{"formula": "HfO2", "sg": "Pca21", "case": "Sc on Hf's site next to a vacancy of O, charge +2, spin 1/2, on the O site with 3 Hf at a mean 2.10 Å, about C1 symmetry, nucleus: O with 3 Hf at 2.10 to 2.14 Å, 2.59 Å from the atom with the most spin", "xc": "PBEsol on HSE06 geometries", "remark": "the electron may be partly the host's own", "¹⁷O isotropic hyperfine coupling constant [MHz]": -4.49, "axial component of the ¹⁷O hyperfine tensor, (A∥ − A_iso)/2 [MHz]": -9.38, "quadrupolar coupling constant χ of oxygen-17 [MHz]": 1.14, "Voronoi atomic spin population ρ [electrons]": 0.058}
{"formula": "α-Al₂O₃", "sg": "R3̄c, #167", "case": "defect pair of the oxygen vacancy and yttrium at the aluminum position (V_O–Y_Al), charge +1, spin 1/2, about C1 symmetry, nucleus: Al with 5 O at 1.82 to 1.95 Å, with the most spin", "xc": "DD-PBE0 on HSE06 geometries", "²⁷Al nuclear quadrupole coupling constant (NQCC) [MHz]": 3.67, "Voronoi atomic spin population ρ [electrons]": 0.245}